Simulation summary

## Pt6AuIn (space group P4/mmm, No. 123)
r2SCAN results
a: 3.991 angstrom
c-axis lattice parameter: 8.054 angstrom

## FeB (space group Cmcm), Ni substituting for Fe, 1 in 12
MS0 results
density of states within about 0.4 eV of the Fermi energy: 0.412 states/eV per atom
degree of spin polarisation around EF: -27.27 %
total spin moment ms of the cell: 18.19 Bohr magnetons
largest single-site spin moment (m_max): 1.764 Bohr magnetons

## (10-10)-oriented NiAs-type barium monoxide surface (space group P6_3/mmc, No. 194), thickness t = 9.7 Å
r2SCAN results
electron affinity χ: 0.5 eV
lab value: BaO (Fm-3m): electron affinity = 1 eV (single crystal, approximate value, optical)

## SnSi10C (space group Pm, No. 6), neutral vacant C site, simulation box of 48 atoms
r2SCAN results
remark: doubtful
total spin moment ms of the cell: 0.250 Bohr magnetons
largest single-site spin moment (m_max): 0.030 Bohr magnetons

## mullite-type Bi2Fe4O9
r2SCAN+rVV10 results
remark: not the ground state; doubtful: it includes the strain energy of another functional's geometry
E_form: -1.5 eV atom⁻¹

## Na2SiTeO6 (space group R3, No. 146), Ta at the Te position, site fraction 1/4
HSE06 results
calculated largest Eg near the Fermi energy: 4.432 eV
calculated E_gap (HOMO-LUMO): 0.833 eV
total spin moment ms of the cell: 1 Bohr magnetons
largest single-site spin moment (m_max): 0.159 Bohr magnetons

## AuCu2 (space group I4/mmm)
r2SCAN+SOC results
density of states within about 0.2 eV of the Fermi energy: 0.301 states/eV per atom
avg. Fermi velocity vF: 10.07 10⁵ m/s

## Ta2VO6 (space group Cm, No. 8)
r2SCAN results
total magnetic moment per atom: 0.3 μ_B/atom